- slab of Si(110) whose top-layer atoms are each capped with one H, etch step (*Si)SiH3 → *SiH + SiH2(g) (SiH2 leaving; once the site has reacted with 2 H2), simulation cell of 1.25 nm²: HSE06-D3(BJ)//r2SCAN+rVV10 (remark: its k-points omit Γ, so the gap may be too wide) computed band gap of the thin slab before the reaction step, including surface states 2.54 eV, HOMO level of the slab before the etch step (E_vac = 0) -5.57 eV, vacuum-referenced lowest unoccupied eigenvalue of the slab prior to the step -3.03 eV
- hydroxylated α-Al₂O₃(0001) slab carrying 15.3 bridging OH groups per square nanometre, reaction O-Zr(NEtMe)3* + H2O → O-Zr(NEtMe)2(OH)* + HNEtMe (co-reactant's ligand exchange; following O-H* + Zr(NEtMe)4 → O-Zr(NEtMe)3* + HNEtMe; the grafted Zr is bonded to one O and two OH of the surface), in-plane supercell area of 1.37 nm²: HSE06-D3(BJ)//r2SCAN+rVV10 computed thin-slab band gap including surface states before the reaction 4.26 eV, E_HOMO (slab, vs. vacuum, before reaction) -5.14 eV, lowest unoccupied eigenvalue of the slab prior to the step (E_vac = 0) -0.87 eV, computed electronic gap of the thin slab model with its surface states following the reaction and release of any volatile product 4.27 eV, E_HOMO − E_vac of the slab after the reaction step with any gaseous product removed -5.32 eV, slab LUMO energy relative to vacuum after the reaction step (any gaseous product removed) -1.05 eV
- clean m-HfO₂(1̄11), reaction InMe2* → InMe* + Me* (further dissociation; following InMe3 → InMe2* + Me*; the grafted In is bonded to two O of the surface), in-plane supercell area of 1.31 nm²: HSE06-D3(BJ)//r2SCAN+rVV10 computed thin-slab band gap including surface states before the reaction 4.26 eV, E_HOMO (slab, vs. vacuum, before reaction) -6.10 eV, lowest unoccupied eigenvalue of the slab prior to the step (E_vac = 0) -1.84 eV, computed electronic gap of the thin slab model with its surface states in the TS structure 4.01 eV, computed thin-slab Eg including surface states in the adsorbed-product state 3.94 eV
- β-phase Si₃N₄ (0001) surface functionalized with NH₂ at 6.0 groups/nm² and NH at 6.0 groups/nm², etch step (*N)HfF3 + HF(g) + H2O(g) → *NH + HfF4(g) + H2O(g) (HF breaking the last Hf-N back bond, with H2O as the proton's relay; once the site has reacted with 2 HF; Hf in place of the reacting Si atom; the site also has a dative bond to *NH2), simulation cell of 1.50 nm²: HSE06-D3(BJ)//r2SCAN+rVV10 computed band gap of the thin slab before the reaction step, including surface states 4.71 eV, HOMO level of the slab before the etch step (E_vac = 0) -5.71 eV, vacuum-referenced lowest unoccupied eigenvalue of the slab prior to the step -1.01 eV, computed gap between the highest occupied and lowest unoccupied levels of the thin slab, surface states included, after the step and loss of any gaseous product 4.17 eV, E_HOMO − E_vac of the slab (after the step, any gaseous product desorbed) -4.90 eV, lowest unoccupied energy level of the slab relative to vacuum after the reaction step and removal of any gaseous product -0.73 eV
- (101) α-cristobalite SiO₂ bearing 4.9 NH₂ groups per nm², etch step (*O)3SiF + HCl(g) → (*O)2SiClF + *OH (HCl breaking the Si-O back bond), simulation cell of 1.63 nm²: HSE06-D3(BJ)//r2SCAN+rVV10 (remark: the surface is metastable, as it has a lower form) computed band gap of the thin slab before the reaction step, including surface states 5.93 eV, HOMO level of the slab before the etch step (E_vac = 0) -6.62 eV, vacuum-referenced lowest unoccupied eigenvalue of the slab prior to the step -0.69 eV, computed thin-slab bandgap (transition state, surface states included) 6.17 eV, computed Eg of the thin slab with adsorbed products, surface states included 6.01 eV
- slab of Ge(111) whose top-layer atoms are each capped with one H, etch step (*Ge)GeCl3 + HF(g) + H2O(g) → *GeH + GeCl3F(g) + H2O(g) (HF breaking the last Ge-Ge back bond, with H2O as the proton's relay), simulation cell of 1.25 nm²: HSE06-D3(BJ)//r2SCAN+rVV10 (remark: its k-points omit Γ, so the gap may be too wide) computed band gap of the thin slab before the reaction step, including surface states 1.82 eV, HOMO level of the slab before the etch step (E_vac = 0) -5.52 eV, vacuum-referenced lowest unoccupied eigenvalue of the slab prior to the step -3.70 eV, computed thin-slab bandgap (transition state, surface states included) 1.18 eV, computed gap between the highest occupied and lowest unoccupied levels of the thin slab, surface states included, after the step and loss of any gaseous product 1.82 eV, E_HOMO − E_vac of the slab (after the step, any gaseous product desorbed) -4.86 eV
- Si0.5Ge0.5(100)-(2×1), with one Cl on each dimer atom, etch step (*Si)GeCl3 → *SiCl + GeCl2(g) (GeCl2 leaving; once the site has reacted with 2 HCl), at the Ge that starts bonded to Cl at 2.15, Cl at 2.15, Cl at 2.15 and Si at 2.43 Å, whose 2.15 Å bond breaks, whose 2.43 Å bond breaks, 1.22 nm² cell: r2SCAN+rVV10 (remark: includes the strain of a crowded layer; its k-points omit Γ, so the gap may be too wide; one random arrangement of the alloy) computed band gap of the thin slab before the reaction step, including surface states 1.59 eV, computed thin-slab bandgap (transition state, surface states included) 1.43 eV
- amorphous Si2N2O with 1.7 NH2, 3.4 OH and 3.4 NH per nm², etch step (*NH)2(*O)Si(OH) + HF(g) + H2O(g) → (*NH)2(*O)SiF + H2O(g) + H2O(g) (HF replacing OH, with H2O as the proton's relay), at the Si that starts bonded to O at 1.62, O at 1.66, N at 1.70 and N at 1.73 Å, whose 1.62 Å bond breaks, 1.18 nm² cell: HSE06-D3(BJ)//r2SCAN+rVV10 (remark: one patch of a glass that a learned potential made; one site of one small amorphous model; the surface is metastable, as it has a lower form) computed band gap of the thin slab before the reaction step, including surface states 5.19 eV, HOMO level of the slab before the etch step (E_vac = 0) -6.25 eV, vacuum-referenced lowest unoccupied eigenvalue of the slab prior to the step -1.06 eV
- otherwise clean GaP(110), reaction PH3(g) + CH3* → PH2* + CH4(g) (exchange with a surface group; the molecule's H atom bonds to the surface group's C atom, and the rest of the molecule stays on the surface) at a surface Ga atom, a neighbouring P bears H, 1.25 nm² cell: HSE06-D3(BJ)//r2SCAN+rVV10 (remark: its k-points omit Γ, so the gap may be too wide) computed thin-slab band gap including surface states before the reaction 2.38 eV, E_HOMO (slab, vs. vacuum, before reaction) -5.88 eV, lowest unoccupied eigenvalue of the slab prior to the step (E_vac = 0) -3.49 eV, computed electronic gap of the thin slab model with its surface states in the TS structure 2.48 eV, computed electronic gap of the thin slab model with its surface states following the reaction and release of any volatile product 2.35 eV, E_HOMO − E_vac of the slab after the reaction step with any gaseous product removed -5.98 eV
- GaN(101̄0) surface with one terminal Ga-F bond per top-layer Ga and one terminal N-H bond per top-layer N, etch step *Ga + *NH2 + HF(g) → *Ga-F + NH3(g) (HF turning NH2 into NH3; once the site has reacted with 1 HF), simulation cell of 0.99 nm²: r2SCAN+rVV10 (remark: the saddle covers only a later part of the step) computed thin-slab bandgap (transition state, surface states included) 2.77 eV
- hydroxylated bixbyite In2O3(111), with 3.4 bridging OH per nm², etch step HBr(g) → Br (held as an anion, near the surface but with no covalent bond to it) + H (on 1 O) (HBr splitting its H-Br bond, starting over In and O), 1.78 nm² cell: HSE06-D3(BJ)//r2SCAN+rVV10 computed band gap of the thin slab before the reaction step, including surface states 2.70 eV, HOMO level of the slab before the etch step (E_vac = 0) -6.47 eV, vacuum-referenced lowest unoccupied eigenvalue of the slab prior to the step -3.77 eV, computed Eg of the thin slab with adsorbed products, surface states included 2.38 eV
- OH/H-terminated AlN(101̄0) (one OH per surface Al, one H per surface N), etch step *Al + *NH2 + HBr(g) → *Al-Br + NH3(g) (HBr turning NH2 into NH3; once the site has reacted with 1 HBr), simulation cell of 0.93 nm²: HSE06-D3(BJ)//r2SCAN+rVV10 (remark: the surface is metastable, as it has a lower form) computed band gap of the thin slab before the reaction step, including surface states 5.39 eV, HOMO level of the slab before the etch step (E_vac = 0) -7.56 eV, vacuum-referenced lowest unoccupied eigenvalue of the slab prior to the step -2.17 eV, computed gap between the highest occupied and lowest unoccupied levels of the thin slab, surface states included, after the step and loss of any gaseous product 5.17 eV, E_HOMO − E_vac of the slab (after the step, any gaseous product desorbed) -7.30 eV, lowest unoccupied energy level of the slab relative to vacuum after the reaction step and removal of any gaseous product -2.13 eV